LiHfIrGe (F-43m); PBEsol; hole mass (harmonic mean over directions): 0.621 m_e; shear modulus (Hill average): 76.98 GPa; Young's modulus (Hill average): 200.4 GPa; elastic constant C11: 228.3 GPa; elastic constant C12: 138.7 GPa
krypton (Kr) (Fm-3m), at 1.5 GPa; rVV10 (remark: doubtful); hole mass (harmonic mean over directions): 1.248 m_e
scandium oxyiodide (ScOI) (C2/m), -3% biaxial strain in the (100) plane; r2SCAN+D3(BJ); hole mass (harmonic mean over directions): 0.658 m_e; mean in-plane stress, positive in tension: -5.425 GPa
Ga2Al3AsSb4 (Cm), -2% uniaxial strain along [010]; mBJ; hole mass (harmonic mean over directions): 0.200 m_e
C7H8Se (P2_1); r2SCAN+D3(BJ); hole mass (harmonic mean over directions): 3.189 m_e
InMnI3 (C2/m); r2SCAN+rVV10; hole mass (harmonic mean over directions): 0.592 m_e; largest spin moment on one atom: 4.420 μB
CsCl-type cesium bromide, -0.8% biaxial strain in the (110) plane; TPSS (remark: doubtful); hole mass (harmonic mean over directions): 1.338 m_e
Na2InBiI6 (R3), -1% biaxial strain in the (0001) plane; PBEsol; hole mass (harmonic mean over directions): 0.338 m_e; energy relative to the unstrained cell: 0.399 meV/atom; mean in-plane stress, positive in tension: -0.138 GPa
magnesium metagermanate ilmenite, +1% uniaxial strain along [0001]; r2SCAN+rVV10; hole mass (harmonic mean over directions): 1.759 m_e
Cd5BeS3Te3 (Cm); PBEsol; hole mass (harmonic mean over directions): 0.256 m_e
S (Cmcm), at 1.5 GPa; r2SCAN (remark: doubtful); hole mass (harmonic mean over directions): 0.710 m_e
Tl2InBr4Cl (I4mm); r2SCAN (remark: doubtful); hole mass (harmonic mean over directions): 1.615 m_e